According to r2SCAN, a (001)-oriented surface of Sc3TaO7 (space group #12) has a surface energy γ of 0.98 J m⁻².
At the r2SCAN level, V2Mn5Co2Al3 (space group Immm) shows a modulus of rigidity (G) of 96 GPa and an elastic modulus (E) of 222 GPa.
According to PBEsol, a (10-14)-oriented surface of thallium indium disulfide-II has a surface energy γ of 0.27 J m⁻².
At the r2SCAN level, Ag3In2O4 (space group #166) shows a net magnetization of 0.00 μB/atom.
At the r2SCAN+rVV10 level, a (01-18)-oriented surface of NaSc3S4 (space group #166) shows a surface energy γ of 0.69 J m⁻².
According to r2SCAN, AgBe3AlO5 (space group #160) has a crystal density of 4.75 g/cm3, an energy above the lowest-energy combination of other phases of 23 meV/atom and an E_coh per atom of 5.84 eV atom⁻¹.
According to derived from AMSET without the carriers' screening of phonons (r2SCAN's bands fitted to HSE06's, with spin-orbit coupling), and from the phonons' Boltzmann equation (r2SCAN+rVV10), Ag2ZnSiTe4 (space group #82) (temperature: 300) has a peak dimensionless figure of merit for electron carriers at room temperature with the calculated phonon thermal conductivity κph of 0.28.
According to r2SCAN+rVV10, from the Fermi surface, Rb4Pd (space group P-3m1) has an average plasma frequency ωp of 3.22 eV.